Simulation summary

Within LDA, MgLi2GeSe4 in I-42m (remark: doubtful: it includes the strain energy of another functional's geometry) is found to have a formation energy of -0.88 eV per atom.
Within HSE06, PbHOBr in P6₃mc, No. 186 is found to have a calculated minimum vertical band gap of 3.996 eV and a reciprocal of the direction-averaged inverse hole effective mass of 1.599 m_0.